Simulation summary

HSE06 predicts that a Cr-for-Be substitution (Cr_Be) in bromellite (beryllium oxide) (charge -1, 5 unpaired electrons) has an on-site force constant of Cr along the softest direction of 12.8 eV/Å², an on-site IFC of Cr (intermediate axis) of 12.8 eV/Å² and an on-site force constant of Cr along the stiffest direction of 15.5 eV/Å². PBEsol predicts that a Cr-for-Si substitution (Cr_Si) in 3C-silicon carbide [F-43m] (neutral, 2 unpaired electrons) (remark: from a small supercell, whose images affect the defect strongly) has an onsite force constant Φii of the chromium atom along any direction of 20.5 eV/Å². HSE06 gives a Cr interstitial defect (Crᵢ) in zinc-blende boron phosphide (neutral) (remark: from a small supercell, whose images affect the defect strongly) an onsite force constant Φii of the chromium atom along any direction of 26.2 eV/Å². r2SCAN predicts that a Cr-for-B substitution (Cr_B) in cubic boron nitride (charge +1, 2 unpaired electrons) has an onsite force constant Φii of the chromium atom along any direction of 38.1 eV/Å². PBEsol predicts that a Cr-for-Zn substitution (Cr_Zn) in indium gallium zinc oxide [R3m] (ordered model, charge +2, 2 unpaired electrons) (remark: its small supercell probably lowers the symmetry) has an on-site force constant of Cr along the softest direction of 19.7 eV/Å², an on-site IFC of Cr (intermediate axis) of 33.0 eV/Å² and an on-site force constant of Cr along the stiffest direction of 33.0 eV/Å². HSE06 gives a Cr-for-Al substitution (Cr_Al) in wurtzite aluminum nitride (charge +1, 2 unpaired electrons) an on-site force constant of Cr along the softest direction of 22.5 eV/Å², an on-site IFC of Cr (intermediate axis) of 27.5 eV/Å² and an on-site force constant of Cr along the stiffest direction of 27.5 eV/Å². HSE06 predicts that a Cr-for-In substitution (Cr_In) in cubic indium oxide (C2-symmetric In site, charge +1, 2 unpaired electrons) has an on-site force constant of Cr along the softest direction of 17.8 eV/Å², an on-site IFC of Cr (intermediate axis) of 21.3 eV/Å² and an on-site force constant of Cr along the stiffest direction of 24.3 eV/Å². r2SCAN gives a Cr-for-Al substitution (Cr_Al) in alpha-alumina [R-3c] (neutral, 3 unpaired electrons) an on-site force constant of Cr along the softest direction of 27.9 eV/Å², an on-site IFC of Cr (intermediate axis) of 30.2 eV/Å² and an on-site force constant of Cr along the stiffest direction of 30.2 eV/Å². PBEsol gives a Cr-for-Si substitution (Cr_Si) in beta-silicon nitride (neutral, 2 unpaired electrons) an on-site force constant of Cr along the softest direction of 23.6 eV/Å², an on-site IFC of Cr (intermediate axis) of 30.5 eV/Å² and an on-site force constant of Cr along the stiffest direction of 33.2 eV/Å². r2SCAN gives Cr on Ge's site in zinc-blende GeSi [F-43m] (ordered model, neutral, 2 unpaired electrons) an onsite force constant Φii of the chromium atom along any direction of 10.9 eV/Å².